First-principles data

Compound; Case; Functional; Remark; Result
(0001)-oriented alpha-quartz SiO2 substrate with 9.7 geminal surface hydroxyls per nm²; ordered monolayer of the silanetriol C12H25F3O3Si (O-H* + R-Si(OH)3 → O-Si(OH)2R* + H2O, R = 12,12,12-trifluorododecyl), 3.25 molecules per nm², 2 per cell; rev-vdW-DF2; the silanes aren't cross-linked; "tail gauche bond count 0 per cell; avg. no. of bonds to substrate 1 per molecule; average adsorbate–substrate bond length d(Si–O) 1.69 Å"
bare Cu(100); ordered monolayer of the phosphonic acid C4H11O3P (R-PO(OH)2 → RPO3* + H2, R = butyl), 4.51 molecules per nm², 2 per cell; rev-vdW-DF2; -; "tail gauche bond count 0 per cell; avg. no. of bonds to substrate 4 per molecule; average adsorbate–substrate bond length d(O–Cu) 1.97 Å"
(110) face of bare tantalum; ordered monolayer of the thiol C12H26S (R-SH → RS* + ½ H2, R = dodecyl), 3.72 molecules per nm², 2 per cell; rev-vdW-DF2; -; "tail gauche bond count 0 per cell; avg. no. of bonds to substrate 4 per molecule; average adsorbate–substrate bond length d(S–Ta) 2.59 Å"
WO3(001) (monoclinic, clean surface); ordered monolayer of the amine C8H19N (R-NH2 → RNH2*, R = octyl), 1.84 molecules per nm², 1 per cell; rev-vdW-DF2; -; "tail gauche bond count 0 per cell; avg. no. of bonds to substrate 1 per molecule; distance from the adsorbed molecule's N to the surface W it is bonded to 2.35 Å"
(0001) face of bare cobalt; ordered monolayer of the phosphonic acid C11H25O3P (R-PO(OH)2 → RPO3H* + ½ H2, R = undecyl), 4.76 molecules per nm², 1 per cell; rev-vdW-DF2; -; "tail gauche bond count 0 per cell; avg. no. of bonds to substrate 3 per molecule; average adsorbate–substrate bond length d(O–Co) 2.14 Å"
clean anatase TiO2(101) surface; ordered monolayer of the carboxylic acid C5H10O2 (R-COOH → RCOO* + H*, R = butyl, H* on a surface anion), 5.17 molecules per nm², 2 per cell; rev-vdW-DF2; protons moved, so the layer isn't quite the equation's product; "tail gauche bond count 0 per cell; avg. no. of bonds to substrate 1 per molecule; average adsorbate–substrate bond length d(O–Ti) 2.06 Å"
clean TiN(100) surface; ordered monolayer of the amine C8H19N (R-NH2 → RNH2*, R = octyl), 3.74 molecules per nm², 1 per cell; rev-vdW-DF2; -; "tail gauche bond count 0 per cell; avg. no. of bonds to substrate 1 per molecule; distance from the adsorbed molecule's N to the surface Ti it is bonded to 2.32 Å"
(110) face of bare tungsten; ordered monolayer of the carboxylic acid C13H26O2 (R-COOH → RCOO* + ½ H2, R = dodecyl), 3.54 molecules per nm², 1 per cell; rev-vdW-DF2; "a carboxylate has bent over, and binds through its carbon too; a packing with broken molecules is lower, so the layer may not last"; "tail gauche bond count 0 per cell; avg. no. of bonds to substrate 6 per molecule; average adsorbate–substrate bond length d(O–W) 2.18 Å; average adsorbate–substrate bond length d(C–W) 2.47 Å"